First-principles data

C1 In5 N4 (I4/m), +2.25% biaxial strain in (110), no Poisson relaxation by PBEsol => density of states within about 0.2 eV of the Fermi level 0.476 states/eV per atom, energy relative to the unstrained cell 14.04 meV/atom, mean in-plane stress, positive in tension 7.798 GPa
K1 O6 Pb1 Ta2 (Fm-3m) by r2SCAN => density of states within about 0.2 eV of the Fermi level 0.242 states/eV per atom, shear modulus (Hill average) 94.47 GPa, Young's modulus (Hill average) 246.3 GPa, elastic constant C11 414.2 GPa, elastic constant C12 106.1 GPa, elastic constant C44 67.35 GPa
Al2 Co1 Pt2 (I4/mmm) by r2SCAN (remark: doubtful) => density of states within about 0.2 eV of the Fermi level 0.424 states/eV per atom, spin polarisation near the Fermi level -37.16 %
O1 Sc3 (P6_322) by PBEsol => density of states within about 0.2 eV of the Fermi level 1.414 states/eV per atom
Ni2CuIn4 (R-3m) by r2SCAN => density of states within about 0.2 eV of the Fermi level 0.503 states/eV per atom, shear modulus (Hill average) 24.12 GPa, Young's modulus (Hill average) 66.26 GPa, elastic constant C11 116.8 GPa, elastic constant C12 73.85 GPa, elastic constant C13 74.15 GPa
TiIr2Ga (I4/mmm), -1% uniaxial strain along [001] by r2SCAN => density of states within about 0.2 eV of the Fermi level 0.236 states/eV per atom, mean Fermi velocity 7.558 10⁵ m/s, energy relative to the unstrained cell 1.100 meV/atom, uniaxial stress, positive in tension -2.553 GPa
MgYCu2 (P63/mmc), at 5 GPa by PBEsol => density of states within about 0.2 eV of the Fermi level 0.726 states/eV per atom
Co1 Cu1 Ti1 (I4mm), P = 7.5 GPa by r2SCAN => density of states within about 0.2 eV of the Fermi level 0.603 states/eV per atom, mean Fermi velocity 2.681 10⁵ m/s, spin polarisation near the Fermi level -46.45 %, largest spin moment on one atom 1.171 μB
Co1 Mo5 Pd3 Pt1 (Pmm2) by optPBE-vdW => density of states within about 0.2 eV of the Fermi level 0.960 states/eV per atom, spin polarisation near the Fermi level 3.40 %, largest spin moment on one atom 0.422 μB
As2 Cd6 Sr1 (P4/mmm), P = 3 GPa by OFR2 (remark: doubtful) => density of states within about 0.2 eV of the Fermi level 0.381 states/eV per atom
C1 Mo2 Pr1 Si2 (P4/mmm), -1.5% (001) biaxial strain by WC => density of states within about 0.2 eV of the Fermi level 0.535 states/eV per atom
Mg3Y3PtCu2 (P-62m), at 8 GPa by PBEsol => density of states within about 0.2 eV of the Fermi level 0.954 states/eV per atom
Al1 Co2 Cu1 (P4mm) by LDA => density of states within about 0.2 eV of the Fermi level 0.532 states/eV per atom, mean Fermi velocity 3.410 10⁵ m/s, spin polarisation near the Fermi level -23.45 %, largest spin moment on one atom 1.508 μB, magnetocrystalline anisotropy (positive for an easy axis) 0.048 meV/atom, magnetocrystalline anisotropy per volume (positive for an easy axis) 0.698 MJ/m³
Bi1 Ca1 Sb1 Zn1 (I4/mmm), -0.5% (100) biaxial strain by LDA => density of states within about 0.2 eV of the Fermi level 0.171 states/eV per atom
CoPt3 (P4/mmm) by PBEsol+SOC => density of states within about 0.2 eV of the Fermi level 1.137 states/eV per atom, largest spin moment on one atom 1.896 μB, largest orbital moment on one atom, in size 0.060 μB; vs experiment: CoPt3 (Cu3Au type, Pm-3m): ordered moment = 1.64 μB (for Co, atomically ordered)
Ge3S2Te4 (P3m1), -0.5% biaxial strain in the (0001) plane by r²SCAN+rVV10 => density of states within about 0.2 eV of the Fermi level 0.630 states/eV per atom, energy relative to the unstrained cell 0.453 meV/atom, mean in-plane stress, positive in tension -0.554 GPa